Computed values

At the r2SCAN level, ScNiZn4 (space group Pmma) shows an elastic constant C44 of 39.7 GPa, an elastic constant C55 of 51.6 GPa and an elastic constant C66 of 76.6 GPa.

At the r2SCAN level, Ti3FePd12 (space group P4/mmm) shows an elastic constant C11 of 280 GPa, an elastic constant C12 of 151 GPa, an elastic constant C13 of 151 GPa, an elastic constant C33 of 278 GPa, an elastic constant C44 of 115 GPa and an elastic constant C66 of 117 GPa.

According to r2SCAN, TiCoGe (space group P-62m) has an elastic constant C11 of 264 GPa, an elastic constant C12 of 91.5 GPa, an elastic constant C13 of 138 GPa, an elastic constant C33 of 254 GPa and an elastic constant C44 of 111 GPa.

According to r²SCAN+rVV10, SrSe3 (space group Pc) has an elastic constant C46 of 2.9 GPa.

At the r2SCAN level, BaAlSi5O2N7 (space group P1) shows an elastic constant C11 of 334 GPa, an elastic constant C12 of 75.8 GPa, an elastic constant C13 of 71.7 GPa, an elastic constant C22 of 306 GPa, an elastic constant C23 of 131 GPa and an elastic constant C33 of 298 GPa.

At the r2SCAN level, PtRhF6 (space group P-1) shows an elastic constant C24 of -20.0 GPa, an elastic constant C25 of 6.4 GPa, an elastic constant C26 of -3.7 GPa, an elastic constant C34 of 7.7 GPa, an elastic constant C35 of -6.5 GPa and an elastic constant C36 of -4.4 GPa.

According to r2SCAN, Cr4As3P (space group Pmm2) has an elastic constant C44 of 99.1 GPa, an elastic constant C55 of 45.3 GPa and an elastic constant C66 of 103 GPa.

According to r²SCAN+U, Ag2NiPdF6 (space group P-1) has an elastic constant C11 of 63.8 GPa, an elastic constant C12 of 50.7 GPa, an elastic constant C13 of 46.5 GPa, an elastic constant C22 of 86.5 GPa, an elastic constant C23 of 60.9 GPa and an elastic constant C33 of 105 GPa.

According to r2SCAN, ScRh3Zn2 (space group P-3m1) has an elastic constant C11 of 283 GPa, an elastic constant C12 of 129 GPa, an elastic constant C13 of 116 GPa, an elastic constant C33 of 305 GPa, an elastic constant C44 of 61.8 GPa and an elastic constant C14 of -14.9 GPa.

At the r2SCAN level, Sc3RhInGa2Ge2 (space group Amm2) shows an elastic constant C11 of 187 GPa, an elastic constant C12 of 71.2 GPa, an elastic constant C13 of 72.2 GPa, an elastic constant C22 of 172 GPa, an elastic constant C23 of 61.8 GPa and an elastic constant C33 of 187 GPa.

According to r2SCAN, LaRh2GaGe (space group I4mm) has an elastic constant C11 of 203 GPa, an elastic constant C12 of 96.9 GPa, an elastic constant C13 of 80.3 GPa, an elastic constant C33 of 161 GPa, an elastic constant C44 of 66.7 GPa and an elastic constant C66 of 84.9 GPa.

At the r2SCAN level, Ca2AsPO7 (space group Cm) shows an elastic constant C46 of 23.9 GPa.